LDA run on Sr₃Ti₂O₇ in the Ruddlesden-Popper structure with 4 substitutional Ba on the Sr sublattice per 2-formula-unit cell, lowest arrangement found, stress-free, space group I4/mmm, the ideal Ruddlesden-Popper cell's axes a ≤ b (remark: the same calculation in r2SCAN+rVV10 missed its lab check; functionals disagree on whether it's polar) finished: polar soft-mode frequency ωSM along a = 36 1/cm, soft-mode frequency (E ∥ b) = 36 1/cm, soft-mode frequency (E ∥ c) = 172 1/cm, a-axis soft-mode contribution normalized to the a-axis ionic dielectric constant = 0.55, soft-mode dielectric strength normalised to the sum over all polar phonons (E ∥ b) = 0.55, relative weight of the soft mode in the phonon part of the permittivity (E ∥ c) = 0.41
r²SCAN+rVV10 run on superlattice of alternating rutile TiO₂ and SnO₂ layers in the (001) orientation, 1 and 1 cation planes in turn, stress-free, space group Cmm2, the ideal rutile cell's axes a ≤ b (remark: this method missed its lab check; the cell is polar, so this may be a frozen ferroelectric's response; undoped rutile TiO2 comes out much too soft) finished: polar soft-mode frequency ωSM along a = 247 1/cm, soft-mode frequency (E ∥ b) = 247 1/cm, soft-mode frequency (E ∥ c) = 124 1/cm, a-axis soft-mode contribution normalized to the a-axis ionic dielectric constant = 0.31, soft-mode dielectric strength normalised to the sum over all polar phonons (E ∥ b) = 0.31, relative weight of the soft mode in the phonon part of the permittivity (E ∥ c) = 0.63
r²SCAN+rVV10 run on rutile TiO₂ supercell (8 formula units) with 1 Hf substituting for Ti, epitaxial (001) film, 0% misfit strain, C2/m phase, ideal rutile frame with a ≤ b (remark: this method missed its lab check; r2SCAN+rVV10 missed a lab check of how strain shifts anatase's soft mode; undoped rutile TiO2 comes out much too soft) finished: polar soft-mode frequency ωSM along a = 52 1/cm, soft-mode frequency (E ∥ b) = 52 1/cm, soft-mode frequency (E ∥ c) = 77 1/cm, a-axis soft-mode contribution normalized to the a-axis ionic dielectric constant = 0.28, soft-mode dielectric strength normalised to the sum over all polar phonons (E ∥ b) = 0.28, relative weight of the soft mode in the phonon part of the permittivity (E ∥ c) = 0.55
r²SCAN+rVV10 run on MgO (rock salt), (111) film clamped to the lattice of VN, space group R-3m, pseudocubic axes a ≤ b ≤ c (remark: this method missed its lab check; r2SCAN+rVV10 missed a lab check of how strain shifts anatase's soft mode) finished: polar soft-mode frequency ωSM along a = 447 1/cm, soft-mode frequency (E ∥ b) = 447 1/cm, soft-mode frequency (E ∥ c) = 447 1/cm, a-axis soft-mode contribution normalized to the a-axis ionic dielectric constant = 0.67, soft-mode dielectric strength normalised to the sum over all polar phonons (E ∥ b) = 0.67, relative weight of the soft mode in the phonon part of the permittivity (E ∥ c) = 0.67
r²SCAN+rVV10 run on RP-phase Ba₂ZrO₄, (001) epilayer, biaxial strain +2%, SG P42/ncm, ideal R-P axes, a ≤ b (remark: this method missed its lab check; r2SCAN+rVV10 missed a lab check of how strain shifts anatase's soft mode) finished: polar soft-mode frequency ωSM along a = 85 1/cm, soft-mode frequency (E ∥ b) = 85 1/cm, soft-mode frequency (E ∥ c) = 160 1/cm, a-axis soft-mode contribution normalized to the a-axis ionic dielectric constant = 0.80, soft-mode dielectric strength normalised to the sum over all polar phonons (E ∥ b) = 0.80, relative weight of the soft mode in the phonon part of the permittivity (E ∥ c) = 0.44
PBEsol run on anatase TiO2 with 1 Bi for Ti and 1 F for O in 8 formula units, lowest arrangement found, stress-free, space group P1, the ideal anatase cell's axes a ≤ b (remark: the same calculation in r2SCAN+rVV10 missed its lab check; functionals give different space groups; the cell is polar, so this may be a frozen ferroelectric's response) finished: polar soft-mode frequency ωSM along a = 250 1/cm, soft-mode frequency (E ∥ b) = 58 1/cm, soft-mode frequency (E ∥ c) = 316 1/cm, a-axis soft-mode contribution normalized to the a-axis ionic dielectric constant = 0.17, soft-mode dielectric strength normalised to the sum over all polar phonons (E ∥ b) = 0.28, relative weight of the soft mode in the phonon part of the permittivity (E ∥ c) = 0.17
LDA run on anatase TiO2 with 4 Si for Ti in 8 formula units, one quasi-random cell, stress-free, space group P2221, the ideal anatase cell's axes a ≤ b (remark: the same calculation in r2SCAN+rVV10 missed its lab check) finished: polar soft-mode frequency ωSM along a = 385 1/cm, soft-mode frequency (E ∥ b) = 385 1/cm, soft-mode frequency (E ∥ c) = 269 1/cm, a-axis soft-mode contribution normalized to the a-axis ionic dielectric constant = 0.13, soft-mode dielectric strength normalised to the sum over all polar phonons (E ∥ b) = 0.13, relative weight of the soft mode in the phonon part of the permittivity (E ∥ c) = 0.12
PBEsol run on cell of 16 MgO formula units in the NaCl structure with 2 Be substituting for Mg, one quasi-random cell, (001) film clamped to the lattice of NbN, space group P1, pseudocubic axes a ≤ b (remark: the same calculation in r2SCAN+rVV10 missed its lab check; r2SCAN+rVV10 missed a lab check of how strain shifts anatase's soft mode) finished: polar soft-mode frequency ωSM along a = 175 1/cm, soft-mode frequency (E ∥ b) = 148 1/cm, soft-mode frequency (E ∥ c) = 484 1/cm, a-axis soft-mode contribution normalized to the a-axis ionic dielectric constant = 0.13, soft-mode dielectric strength normalised to the sum over all polar phonons (E ∥ b) = 0.20, relative weight of the soft mode in the phonon part of the permittivity (E ∥ c) = 0.13